First-principles data

Task: estimate the DFT-r2SCAN result for a neutral Te monovacancy (V_Te) (next to 3 Be and 1 Hg) in beryllium mercury zinc telluride Be3HgZn2Te6 [P3m1] (36-atom cell) (remark: doubtful).
Answer: net spin moment of the cell 0.446 μB and largest spin moment on one atom 0.041 μB

Q: What does AM05 give for a neutral Cl vacancy in NaMnCl3 [R-3] (30-atom cell)?
A: The net spin moment of the cell is 29 μB and the largest spin moment on one atom is 4.468 μB.

Task: estimate the DFT-r2SCAN result for a Re-for-Al substitution (Re_Al) (4-fold site) in theta-Al2O3 (4.17% Re).
Answer: net spin moment of the cell 2 μB and largest spin moment on one atom 1.076 μB

Task: estimate the mTASK result for Si substituting for V in HfV2WO10 [P4] (1 in 4) (remark: doubtful: the run may have ended in a false, metastable or unconverged electronic or spin state).
Answer: net spin moment of the cell 0.111 μB and largest spin moment on one atom 0.077 μB

Task: estimate the DFT-r2SCAN result for In substituting for Si in tetragonal SiS2 [I-42d] (1 in 16).
Answer: net spin moment of the cell 1 μB and largest spin moment on one atom 0.080 μB

Q: What does DFT-r2SCAN give for an O-for-N substitution (O_N) (site 1 of 2) in Al4N3P [Cmc21] (1 in 18)?
A: The net spin moment of the cell is 1 μB and the largest spin moment on one atom is 0.089 μB.

Q: What does HSE03 give for an Au-for-Sn substitution (Au_Sn) in tin zinc chromium selenide SnZnCrSe4 [Imma] (1 in 4)?
A: The net spin moment of the cell is 10.94 μB and the largest spin moment on one atom is 3.188 μB.

Task: estimate the BEEF-vdW result for a Pb-for-Cu substitution (Pb_Cu) in potassium copper telluride KCuTe [P63/mmc] (1 in 8) (remark: doubtful: the moment doesn't fit the electron count, so bands are partly filled on this k-mesh).
Answer: net spin moment of the cell 0.667 μB and largest spin moment on one atom 0.156 μB

Task: estimate the N12 result for the neutral Li self-interstitial (Li_i) in Li2BaMnV2O8 [P-3] (42-atom cell) (remark: doubtful: the moment doesn't fit the electron count, so bands are partly filled on this k-mesh).
Answer: net spin moment of the cell 15.74 μB and largest spin moment on one atom 4.353 μB

Q: What does SCAN+rVV10 give for Ta substituting for Sr in tetragonal SrHfO3 [I4/mcm] (1 in 8)?
A: The net spin moment of the cell is 3 μB and the largest spin moment on one atom is 1.824 μB.

Q: What does SOGGA give for a Ba-for-La substitution (Ba_La) (site 2 of 2) in alpha-La2W2O9 (1 in 4)?
A: The net spin moment of the cell is 0.999 μB and the largest spin moment on one atom is 0.463 μB.

Q: What does DFT-PBEsol give for a La-for-Sr substitution (La_Sr) in barium strontium manganese oxide BaSrMnO4 [I4mm] (1 in 4) (remark: doubtful: the moment doesn't fit the electron count, so bands are partly filled on this k-mesh)?
A: The net spin moment of the cell is 0.778 μB and the largest spin moment on one atom is 2.724 μB.

Q: What does r²SCAN+D3(BJ) give for a Ga-for-Zn substitution (Ga_Zn) in zinc bromide ZnBr2 [P42/nmc] (1 in 8)?
A: The net spin moment of the cell is 1 μB and the largest spin moment on one atom is 0.325 μB.

Q: What does r²SCAN+D3(BJ) give for a neutral Zr-on-Li antisite defect (Zr_Li) in Li-Zr-Pd-In compound LiZrPdIn [F-43m] (32-atom cell)?
A: The net spin moment of the cell is 3 μB and the largest spin moment on one atom is 1.171 μB.

Task: estimate the optPBE-vdW result for Fe substituting for Se (site 1 of 2) in epsilon-InSe [P-6m2] (6.25% Fe).
Answer: net spin moment of the cell 2 μB and largest spin moment on one atom 2.575 μB

Task: estimate the OFR2 result for a neutral As monovacancy (V_As) in RaAs2O6 [P-31m] (27-atom cell).
Answer: net spin moment of the cell 5 μB and largest spin moment on one atom 0.590 μB